Simulation summary

K$_6$Si$_{10}$O$_{23}$(011) surface [Amm2]
functional: r²SCAN
surface formation energy: 0.7 J m-2

Y$_8$C$_3$N(01$\bar{1}$2) surface [R$\bar{3}$m]
functional: r²SCAN
surface formation energy: 1.0 J m-2

SrCaFeTaO$_6$(001) surface [P2$_1$]
functional: r²SCAN
surface formation energy: 1.3 J m-2

TaAl [P4/mmm], (110) surface
functional: r²SCAN
surface formation energy: 2.2 J m-2

Co7Ni2 [P-31m], (10-10) surface
functional: r²SCAN
surface formation energy: 2.6 J m-2

Li$_2$NiIn(110) surface [F$\bar{4}$3m], no spin
functional: r2SCAN+rVV10
surface formation energy: 1.1 J m-2

Sr(N3)2 [Fddd], (021) surface
functional: r²SCAN
surface formation energy: 0.3 J m-2

Fe2CoPt4Cu [P4mm], (001) surface
functional: r²SCAN
surface formation energy: 1.8 J m-2

Co$_3$Al$_4$(01$\bar{1}$5) surface [R$\bar{3}$m]
functional: r²SCAN
surface formation energy: 2.1 J m-2

Na13Cd2 [P-1], (221) surface
functional: r2SCAN+rVV10
surface formation energy: 0.3 J m-2

HfZrO$_4$ (HZO) [P2$_1$/c], (010)-oriented surface
functional: r2SCAN+rVV10
surface formation energy: 1.6 J m-2

TiRhSi(201) surface [Pnma]
functional: r²SCAN
surface formation energy: 2.4 J m-2

monoclinic double perovskite Sr$_2$InNbO$_6$(110) surface
functional: r²SCAN
surface formation energy: 1.2 J m-2

DyTiSbO$_6$(11$\bar{2}$2) surface [P312]
functional: r²SCAN
surface formation energy: 1.2 J m-2

CuP$_3$O$_9$(011) surface [P2$_1$2$_1$2$_1$]
functional: r2SCAN+U
surface formation energy: 0.6 J m-2

Ca2Au7Al3 [P2/m], (10-1) surface
functional: r²SCAN
surface formation energy: 0.9 J m-2